Relaxed structures from a DFT study of interstitial Li at the C core of the Frank partial of vacancy type in SiC (P63mc)

They can include metastable forms and reference structures, such as a clean host or a free molecule. Learned potentials proposed many of the starting structures, and made any amorphous part.

The defect in the dipole's cell (C360LiSi360, charge +3), relaxed in r2SCAN:
721
Lattice="15.9459 -19.0004 0.0069 16.0182 19.0004 0.1043 0 0 12.3107" pbc="T T T"
C 15.934 -9.075 0.031
Si 19.47 -8.437 0.049
C 21.25 -8.998 0.052
C 14.197 -6.49 0.052
C 19.48 -6.549 0.073
Si 15.984 -5.934 0.071
Si 21.233 -5.87 0.076
C 16.033 -4.061 0.109
C 21.253 -4.003 0.096
C 10.717 -3.712 0.076
Si 17.798 -3.441 0.113
Si 12.564 -3.343 0.108
C 8.994 2.888 0.119
Si 21.25 3.991 0.148
C 10.691 5.615 0.119
Si 7.113 5.752 0.067
C 16.011 5.932 0.125
C 21.277 5.85 0.106
Si 12.464 6.385 0.122
Si 17.772 6.572 0.116
C 7.125 7.654 0.065
C 12.468 8.26 0.098
C 17.767 8.464 0.09
Si 10.659 8.686 0.088
Si 15.991 9.081 0.09
C 10.66 10.569 0.065
C 17.878 -1.567 0.154
C 12.712 -1.515 0.195
Si 16.142 -0.936 0.166
Si 21.355 -0.917 0.153
C 16.133 0.929 0.197
Si 14.402 1.554 0.213
Si 19.544 1.552 0.224
C 14.297 3.411 0.167
C 19.495 3.42 0.158
Si 10.748 3.768 0.158
Si 16.039 4.06 0.156
Si 11.028 -0.86 0.259
C 11.061 0.923 0.301
C 21.284 0.911 0.305
Si 9.264 1.086 0.39
Li 8.446 -1.301 0.784
Si 6.289 0.274 1.238
C 4.478 -0.359 1.345
C 25.268 0.455 1.344
Si 7.973 -5.234 1.443
C 8.001 -3.291 1.365
C 2.619 -2.902 1.437
Si 4.435 -2.313 1.412
Si 0.782 0.328 1.423
C 16.78 -16.752 1.466
C 18.615 -14.2 1.518
C 13.231 -14.038 1.498
Si 15.029 -13.487 1.511
Si 20.4 -13.515 1.546
C 15.04 -11.57 1.542
C 9.73 -11.099 1.516
Si 13.284 -10.825 1.535
C 7.944 -8.387 1.495
Si 11.516 -8.153 1.537
C 6.166 -5.669 1.467
Si 24.214 -1.094 1.539
C 30.892 -0.304 1.534
Si 27.194 0.533 1.477
C 6.343 2.289 1.473
Si 2.655 2.884 1.467
C 20.4 -11.589 1.573
Si 18.604 -10.996 1.561
C 18.597 -9.098 1.581
C 13.265 -8.932 1.554
C 23.922 -8.747 1.601
Si 16.828 -8.459 1.578
Si 22.114 -8.308 1.596
C 16.844 -6.569 1.606
C 22.115 -6.44 1.611
C 11.522 -6.267 1.557
Si 18.609 -5.941 1.616
Si 13.345 -5.838 1.594
Si 23.86 -5.716 1.601
C 18.647 -4.067 1.645
C 13.402 -3.984 1.645
C 23.843 -3.892 1.598
Si 20.396 -3.41 1.644
Si 9.86 -3.057 1.639
Si 25.491 -2.984 1.592
C 29.106 -2.928 1.564
C 27.366 2.519 1.561
Si 29.188 3.028 1.573
Si 8.037 3.322 1.637
Si 23.877 3.799 1.578
C 8.027 5.221 1.62
C 23.933 5.644 1.587
Si 25.754 6.002 1.599
Si 9.779 6.106 1.65
Si 20.416 6.508 1.643
C 9.796 7.986 1.63
Si 7.979 8.376 1.606
C 15.122 8.427 1.634
C 20.416 8.39 1.619
Si 23.994 8.72 1.605
Si 13.329 8.948 1.632
Si 18.653 9.075 1.624
C 13.316 10.849 1.607
C 18.637 10.974 1.605
Si 11.507 11.302 1.602
Si 22.201 11.409 1.597
Si 16.853 11.633 1.602
C 11.491 13.225 1.589
C 16.835 13.557 1.58
Si 13.216 14.095 1.579
Si 18.629 14.168 1.572
Si 14.969 16.758 1.551
Si 15.191 -3.421 1.655
C 15.287 -1.556 1.705
C 20.494 -1.548 1.685
Si 13.569 -0.915 1.737
Si 18.735 -0.939 1.697
Si 16.967 1.564 1.736
C 11.684 3.327 1.711
C 16.899 3.439 1.699
C 22.094 3.357 1.691
Si 13.421 3.998 1.701
Si 18.645 4.057 1.693
C 13.374 5.846 1.666
C 18.642 5.931 1.659
Si 15.129 6.541 1.66
C 13.579 0.927 1.764
C 18.704 0.925 1.754
Si 11.851 1.519 1.82
C 10.007 -1.183 1.861
Si 22.167 1.514 1.881
C 8.798 -0.035 2.111
C 7.301 -0.546 2.58
Si 24.489 1.271 2.83
Si 7.167 -2.524 2.896
Si 3.547 0.312 2.921
C 14.04 -16.69 3.002
Si 15.87 -16.094 3.011
C 15.911 -14.172 3.045
Si 12.381 -13.298 3.042
Si 8.847 -7.855 3.033
C 8.834 -5.946 3.005
Si 5.308 -4.955 3.001
C 5.341 -3 2.954
C 1.714 -0.323 2.952
C 28.064 -0.268 3.038
C 3.583 2.239 2.997
Si 5.391 2.92 3.026
Si 17.708 -13.553 3.061
C 17.715 -11.637 3.093
C 12.382 -11.385 3.069
Si 15.94 -10.97 3.086
Si 21.261 -10.884 3.121
Si 10.636 -10.572 3.058
C 15.935 -9.075 3.109
C 21.25 -8.998 3.13
C 10.599 -8.677 3.069
Si 14.179 -8.37 3.101
Si 19.47 -8.437 3.127
Si 24.794 -8.043 3.141
C 14.197 -6.49 3.13
C 24.795 -6.17 3.139
Si 15.985 -5.934 3.149
Si 10.668 -5.59 3.1
Si 26.511 -5.27 3.134
Si 22.987 -3.323 3.137
C 26.485 -3.32 3.128
Si 28.161 -2.321 3.098
C 23.157 -1.427 3.11
Si 29.962 0.36 3.07
C 24.698 3.089 3.096
Si 26.547 3.324 3.111
C 5.381 4.872 3.078
C 26.6 5.245 3.134
Si 7.113 5.753 3.145
Si 23.075 6.328 3.138
C 7.125 7.655 3.143
C 23.076 8.204 3.142
C 10.66 10.569 3.143
C 21.302 10.848 3.138
C 15.971 10.985 3.146
Si 14.172 11.558 3.142
Si 19.535 11.583 3.137
C 14.143 13.499 3.121
C 19.526 13.508 3.113
Si 15.924 14.19 3.115
C 15.899 16.12 3.092
Si 17.719 16.751 3.08
C 19.48 -6.549 3.151
Si 21.233 -5.87 3.153
C 16.034 -4.062 3.188
C 21.253 -4.003 3.174
C 10.721 -3.719 3.168
Si 17.798 -3.441 3.191
Si 12.566 -3.342 3.193
C 17.88 -1.567 3.232
Si 16.144 -0.936 3.246
Si 21.355 -0.917 3.23
C 8.999 2.883 3.204
C 14.298 3.412 3.246
C 19.495 3.42 3.236
Si 10.748 3.766 3.239
Si 21.25 3.991 3.226
Si 16.039 4.06 3.234
C 10.692 5.614 3.197
C 16.012 5.932 3.203
C 21.277 5.85 3.184
Si 12.464 6.385 3.2
Si 17.773 6.572 3.194
C 12.468 8.26 3.176
C 17.767 8.464 3.168
Si 10.66 8.686 3.166
Si 21.32 8.954 3.153
Si 15.991 9.081 3.168
C 12.707 -1.514 3.282
C 16.135 0.929 3.276
Si 14.404 1.555 3.294
Si 19.544 1.552 3.302
Si 11.017 -0.862 3.367
C 11.069 0.924 3.392
C 21.284 0.911 3.383
Si 9.268 1.075 3.511
Si 6.326 0.259 4.308
C 4.491 -0.354 4.423
C 25.268 0.455 4.422
C 16.78 -16.751 4.544
C 6.164 -5.674 4.546
Si 7.969 -5.236 4.528
C 7.999 -3.321 4.464
C 2.626 -2.899 4.514
Si 4.448 -2.307 4.489
Si 0.783 0.328 4.5
Si 2.655 2.884 4.545
C 18.615 -14.199 4.595
C 13.231 -14.038 4.576
Si 15.029 -13.487 4.588
Si 20.4 -13.514 4.624
C 15.04 -11.57 4.619
C 9.73 -11.1 4.593
Si 18.604 -10.996 4.639
Si 13.284 -10.825 4.613
C 13.265 -8.932 4.632
C 7.944 -8.386 4.572
Si 11.516 -8.154 4.616
C 11.523 -6.269 4.637
C 29.106 -2.928 4.642
Si 24.213 -1.094 4.617
C 30.893 -0.304 4.612
Si 27.194 0.533 4.555
C 6.349 2.289 4.552
C 27.366 2.519 4.639
Si 18.634 14.172 4.649
Si 14.969 16.759 4.628
C 20.4 -11.589 4.651
C 18.597 -9.098 4.659
C 23.922 -8.747 4.678
Si 16.828 -8.459 4.655
Si 22.114 -8.308 4.674
C 16.844 -6.57 4.684
C 22.115 -6.439 4.689
Si 18.609 -5.941 4.694
Si 13.345 -5.839 4.673
Si 23.86 -5.716 4.678
C 18.647 -4.067 4.723
C 13.403 -3.986 4.725
C 23.843 -3.892 4.676
Si 15.191 -3.422 4.734
Si 20.396 -3.41 4.722
Si 9.816 -3.023 4.701
Si 25.491 -2.985 4.669
Si 29.188 3.028 4.65
Si 8.035 3.325 4.712
Si 23.877 3.799 4.655
C 8.027 5.223 4.698
C 23.933 5.644 4.665
C 13.374 5.847 4.744
C 18.642 5.932 4.736
Si 25.754 6.002 4.677
Si 9.779 6.107 4.728
Si 15.13 6.542 4.738
Si 20.416 6.508 4.72
C 9.796 7.986 4.708
Si 7.979 8.376 4.684
C 15.122 8.427 4.712
C 20.417 8.391 4.696
Si 23.994 8.721 4.682
Si 13.329 8.948 4.71
Si 18.654 9.077 4.701
C 13.316 10.849 4.685
C 18.639 10.977 4.681
Si 11.507 11.302 4.679
Si 22.2 11.41 4.675
Si 16.855 11.634 4.679
C 11.491 13.225 4.666
C 16.839 13.558 4.657
Si 13.216 14.095 4.657
C 15.288 -1.556 4.784
C 20.494 -1.548 4.763
Si 13.57 -0.915 4.817
Si 18.735 -0.939 4.775
C 13.584 0.927 4.845
C 18.704 0.925 4.832
Si 16.968 1.564 4.815
C 11.687 3.328 4.792
C 16.899 3.439 4.777
C 22.094 3.357 4.769
Si 13.422 3.999 4.78
Si 18.646 4.057 4.771
C 9.936 -1.183 4.914
Si 11.857 1.52 4.903
Si 22.168 1.514 4.959
C 8.766 -0.11 5.157
C 7.305 -0.57 5.652
Si 24.489 1.271 5.907
C 5.342 -3.002 6.034
Si 7.173 -2.525 5.961
C 1.717 -0.322 6.029
Si 3.553 0.314 5.995
C 14.04 -16.69 6.08
Si 15.869 -16.094 6.088
C 15.911 -14.172 6.122
Si 17.708 -13.553 6.138
Si 12.381 -13.299 6.12
C 12.382 -11.386 6.147
Si 10.636 -10.573 6.136
C 10.599 -8.679 6.147
Si 8.847 -7.857 6.111
C 8.834 -5.953 6.085
Si 5.308 -4.955 6.078
C 28.063 -0.267 6.115
Si 29.962 0.361 6.147
C 3.584 2.24 6.074
Si 5.393 2.919 6.101
C 17.715 -11.637 6.17
Si 15.94 -10.97 6.164
Si 21.261 -10.884 6.199
C 15.935 -9.075 6.187
C 21.25 -8.998 6.207
Si 14.179 -8.37 6.179
Si 19.47 -8.437 6.205
Si 24.794 -8.043 6.218
C 14.197 -6.491 6.208
C 19.48 -6.549 6.229
C 24.795 -6.17 6.216
Si 15.984 -5.934 6.227
Si 21.233 -5.87 6.231
Si 10.664 -5.581 6.173
Si 26.511 -5.27 6.212
C 10.712 -3.71 6.231
Si 22.988 -3.323 6.215
C 26.484 -3.319 6.205
Si 28.161 -2.321 6.175
C 23.157 -1.427 6.187
C 24.698 3.089 6.173
Si 26.547 3.324 6.188
C 5.381 4.872 6.155
C 26.6 5.245 6.211
Si 7.113 5.753 6.223
Si 23.075 6.328 6.215
C 7.125 7.655 6.221
C 23.076 8.203 6.219
C 17.767 8.465 6.245
Si 10.659 8.686 6.243
Si 21.32 8.953 6.23
Si 15.991 9.082 6.246
C 10.66 10.569 6.221
C 21.302 10.846 6.216
C 15.971 10.985 6.222
Si 14.173 11.558 6.219
Si 19.535 11.584 6.215
C 14.143 13.499 6.198
C 19.526 13.507 6.192
Si 15.926 14.19 6.192
C 15.9 16.12 6.169
Si 17.722 16.752 6.156
C 16.033 -4.062 6.266
C 21.253 -4.003 6.252
Si 17.798 -3.441 6.269
Si 12.556 -3.342 6.266
C 17.88 -1.567 6.31
Si 16.143 -0.936 6.324
Si 21.355 -0.917 6.308
C 8.994 2.875 6.276
C 14.299 3.412 6.324
C 19.496 3.42 6.314
Si 10.745 3.762 6.316
Si 21.251 3.991 6.303
Si 16.04 4.061 6.313
C 10.69 5.612 6.275
C 16.012 5.932 6.281
C 21.277 5.85 6.261
Si 12.462 6.383 6.277
Si 17.773 6.573 6.271
C 12.467 8.259 6.253
C 12.695 -1.513 6.352
Si 10.995 -0.872 6.42
C 16.136 0.929 6.356
Si 14.405 1.555 6.373
Si 19.545 1.552 6.38
C 11.052 0.916 6.459
C 21.285 0.911 6.461
Si 9.248 1.057 6.561
Si 6.322 0.258 7.374
C 7.998 -3.327 7.537
C 4.488 -0.354 7.502
C 25.268 0.455 7.499
C 16.78 -16.751 7.621
C 7.943 -8.39 7.649
C 6.163 -5.677 7.624
Si 7.968 -5.24 7.603
C 2.623 -2.9 7.591
Si 4.446 -2.309 7.561
Si 0.781 0.328 7.576
Si 27.194 0.533 7.632
C 6.347 2.289 7.629
Si 2.655 2.885 7.621
C 18.615 -14.199 7.673
C 13.231 -14.038 7.653
Si 15.029 -13.487 7.666
Si 20.399 -13.514 7.701
C 15.04 -11.57 7.697
C 20.399 -11.589 7.729
C 9.729 -11.101 7.671
Si 18.604 -10.996 7.716
Si 13.284 -10.825 7.69
C 18.597 -9.098 7.737
C 13.265 -8.932 7.71
Si 16.829 -8.46 7.733
Si 11.515 -8.153 7.692
C 11.521 -6.267 7.712
Si 13.343 -5.838 7.749
Si 25.492 -2.985 7.747
C 29.105 -2.928 7.718
Si 24.213 -1.094 7.695
C 30.892 -0.304 7.688
C 27.366 2.519 7.716
Si 29.188 3.028 7.728
Si 23.877 3.799 7.733
C 23.933 5.644 7.742
C 11.491 13.225 7.744
C 16.838 13.558 7.734
Si 13.216 14.095 7.734
Si 18.633 14.172 7.725
Si 14.968 16.758 7.704
C 23.922 -8.747 7.756
Si 22.114 -8.308 7.751
C 16.844 -6.57 7.761
C 22.115 -6.44 7.767
Si 18.61 -5.941 7.771
Si 23.86 -5.716 7.756
C 18.648 -4.067 7.801
C 13.399 -3.985 7.8
C 23.843 -3.892 7.754
Si 15.188 -3.422 7.81
Si 20.396 -3.41 7.799
Si 9.814 -3.027 7.77
C 20.495 -1.548 7.841
Si 8.034 3.321 7.786
C 22.094 3.357 7.847
Si 18.646 4.057 7.848
C 8.027 5.221 7.774
C 13.373 5.845 7.821
C 18.642 5.931 7.814
Si 25.754 6.001 7.755
Si 9.778 6.106 7.804
Si 15.129 6.541 7.815
Si 20.416 6.508 7.797
C 9.796 7.986 7.785
Si 7.979 8.377 7.761
C 15.121 8.426 7.789
C 20.416 8.39 7.773
Si 23.993 8.718 7.759
Si 13.329 8.947 7.787
Si 18.654 9.076 7.778
C 13.316 10.848 7.762
C 18.639 10.976 7.758
Si 11.507 11.302 7.757
Si 22.199 11.408 7.752
Si 16.855 11.634 7.756
C 15.282 -1.556 7.86
Si 13.56 -0.916 7.889
Si 18.736 -0.939 7.853
C 13.574 0.925 7.92
C 18.706 0.925 7.91
Si 16.969 1.564 7.892
C 11.683 3.321 7.868
C 16.9 3.439 7.855
Si 13.419 3.996 7.857
C 9.935 -1.187 7.987
Si 11.841 1.511 7.974
Si 22.168 1.514 8.037
C 8.765 -0.116 8.222
C 7.314 -0.575 8.716
Si 7.169 -2.531 9.018
Si 24.489 1.271 8.985
C 5.338 -3.004 9.109
C 1.711 -0.323 9.104
Si 3.543 0.313 9.068
C 14.04 -16.691 9.157
Si 15.869 -16.094 9.166
C 15.911 -14.172 9.2
Si 17.708 -13.553 9.216
Si 12.381 -13.299 9.197
C 17.715 -11.637 9.248
C 12.382 -11.386 9.224
Si 15.94 -10.97 9.242
Si 10.637 -10.574 9.213
C 10.6 -8.68 9.224
Si 8.848 -7.863 9.187
C 8.836 -5.961 9.158
Si 10.664 -5.583 9.249
Si 5.305 -4.959 9.152
C 28.063 -0.268 9.193
Si 29.962 0.36 9.225
C 3.581 2.24 9.151
Si 5.39 2.921 9.176
C 5.38 4.873 9.232
C 15.896 16.119 9.245
Si 17.713 16.751 9.229
Si 21.261 -10.884 9.276
C 15.935 -9.075 9.264
C 21.25 -8.998 9.285
Si 14.179 -8.37 9.256
Si 19.47 -8.437 9.282
Si 24.794 -8.043 9.296
C 14.197 -6.49 9.285
C 19.48 -6.549 9.307
C 24.795 -6.17 9.294
Si 15.984 -5.934 9.303
Si 21.233 -5.87 9.309
Si 26.511 -5.27 9.29
C 16.033 -4.062 9.342
C 21.253 -4.003 9.329
C 10.707 -3.71 9.309
Si 17.798 -3.441 9.346
Si 12.554 -3.343 9.343
Si 22.988 -3.323 9.292
C 26.485 -3.32 9.283
Si 28.161 -2.321 9.253
C 23.157 -1.427 9.265
C 24.698 3.089 9.251
Si 26.547 3.324 9.266
C 26.6 5.244 9.289
Si 7.113 5.753 9.299
C 21.277 5.85 9.339
Si 23.075 6.327 9.293
Si 17.772 6.572 9.348
C 7.125 7.655 9.298
C 23.076 8.202 9.298
C 12.467 8.259 9.331
C 17.767 8.464 9.322
Si 10.659 8.686 9.321
Si 21.319 8.951 9.308
Si 15.991 9.081 9.323
C 10.66 10.569 9.298
C 21.3 10.843 9.293
C 15.971 10.984 9.3
Si 14.172 11.557 9.296
Si 19.534 11.581 9.292
C 14.142 13.499 9.276
C 19.523 13.505 9.269
Si 15.923 14.189 9.269
C 17.879 -1.567 9.386
C 12.692 -1.515 9.43
Si 16.142 -0.936 9.398
Si 21.355 -0.917 9.386
C 16.134 0.929 9.431
Si 14.403 1.554 9.446
C 8.99 2.871 9.353
C 14.299 3.411 9.4
C 19.496 3.42 9.392
Si 10.742 3.761 9.391
Si 21.25 3.991 9.381
Si 16.039 4.06 9.389
C 10.689 5.611 9.352
C 16.011 5.932 9.358
Si 12.462 6.383 9.354
Si 10.989 -0.88 9.494
C 11.044 0.908 9.539
C 21.285 0.911 9.539
Si 19.545 1.552 9.458
Si 9.238 1.051 9.629
Si 6.297 0.266 10.441
C 7.992 -3.35 10.592
Si 4.421 -2.313 10.624
C 4.474 -0.357 10.574
C 25.268 0.455 10.577
C 16.779 -16.752 10.699
C 13.231 -14.038 10.731
Si 15.029 -13.487 10.744
C 9.73 -11.1 10.749
C 7.944 -8.389 10.728
C 6.159 -5.684 10.7
Si 7.969 -5.26 10.671
C 2.61 -2.903 10.665
Si 0.78 0.328 10.654
Si 27.194 0.533 10.71
C 6.341 2.29 10.705
Si 2.654 2.884 10.699
C 18.615 -14.199 10.751
Si 20.399 -13.514 10.778
C 15.04 -11.57 10.774
C 20.4 -11.589 10.806
Si 18.604 -10.996 10.794
Si 13.284 -10.825 10.768
C 18.597 -9.098 10.814
C 13.265 -8.932 10.787
C 23.922 -8.748 10.834
Si 16.828 -8.459 10.81
Si 22.114 -8.308 10.829
Si 11.515 -8.153 10.769
C 16.844 -6.57 10.839
C 22.116 -6.44 10.844
C 11.522 -6.267 10.788
Si 18.609 -5.941 10.849
Si 13.344 -5.838 10.826
Si 23.86 -5.716 10.834
C 23.843 -3.892 10.831
Si 9.811 -3.032 10.849
Si 25.492 -2.985 10.825
C 29.105 -2.928 10.797
Si 24.214 -1.094 10.772
C 30.892 -0.304 10.767
C 27.366 2.519 10.794
Si 29.188 3.028 10.806
Si 23.877 3.799 10.811
C 23.933 5.644 10.82
Si 25.754 6.001 10.832
Si 7.979 8.376 10.839
Si 23.993 8.718 10.838
C 13.316 10.848 10.84
C 18.637 10.973 10.834
Si 11.507 11.302 10.835
Si 22.197 11.402 10.829
Si 16.853 11.632 10.834
C 11.491 13.225 10.822
C 16.834 13.556 10.811
Si 13.216 14.095 10.812
Si 18.627 14.167 10.801
Si 14.968 16.758 10.783
C 18.647 -4.067 10.878
C 13.402 -3.985 10.875
Si 15.19 -3.422 10.886
Si 20.396 -3.41 10.877
C 15.286 -1.556 10.935
C 20.494 -1.548 10.918
Si 18.735 -0.939 10.93
Si 8.032 3.323 10.861
C 11.683 3.325 10.942
C 16.899 3.439 10.932
C 22.094 3.357 10.924
Si 13.42 3.998 10.933
Si 18.645 4.057 10.926
C 8.027 5.221 10.851
C 13.373 5.845 10.898
C 18.642 5.931 10.891
Si 9.778 6.106 10.881
Si 15.129 6.541 10.892
Si 20.416 6.508 10.876
C 9.796 7.986 10.862
C 15.122 8.426 10.867
C 20.416 8.39 10.852
Si 13.329 8.948 10.864
Si 18.653 9.074 10.856
Si 13.567 -0.915 10.961
C 13.577 0.926 10.994
C 18.704 0.925 10.987
Si 11.847 1.517 11.043
Si 16.967 1.564 10.969
C 9.934 -1.189 11.087
Si 22.168 1.514 11.115
C 8.757 -0.084 11.299
C 7.256 -0.579 11.768
Si 7.069 -2.625 12.02
Si 3.543 0.313 12.148
Si 24.489 1.271 12.063
C 14.04 -16.691 12.235
Si 15.869 -16.094 12.244
C 8.836 -5.951 12.238
Si 5.287 -4.985 12.229
C 5.285 -3.034 12.175
C 1.712 -0.324 12.184
C 3.581 2.239 12.229
C 15.911 -14.172 12.278
Si 17.708 -13.553 12.293
Si 12.381 -13.299 12.275
C 17.715 -11.637 12.326
C 12.382 -11.385 12.302
Si 15.94 -10.97 12.319
Si 10.637 -10.573 12.291
C 10.6 -8.678 12.301
Si 14.179 -8.37 12.334
Si 8.848 -7.858 12.267
Si 10.668 -5.586 12.327
Si 28.161 -2.321 12.331
C 23.157 -1.427 12.343
C 28.064 -0.268 12.271
Si 29.962 0.36 12.303
Si 5.388 2.921 12.254
C 24.699 3.089 12.329
Si 26.547 3.324 12.344
C 5.381 4.872 12.31
C 19.512 13.495 12.347
Si 15.923 14.189 12.348
C 15.897 16.119 12.325
Si 17.716 16.75 12.311
Si 21.261 -10.885 12.354
Si 24.794 -8.043 12.374
C 24.795 -6.17 12.372
Si 26.512 -5.27 12.367
Si 22.987 -3.323 12.37
C 26.485 -3.32 12.361
C 26.6 5.245 12.367
Si 23.075 6.328 12.371
C 23.076 8.203 12.376
Si 21.319 8.952 12.387
C 21.3 10.846 12.373
C 15.971 10.984 12.378
Si 14.172 11.557 12.374
Si 19.528 11.575 12.371
C 14.142 13.499 12.354
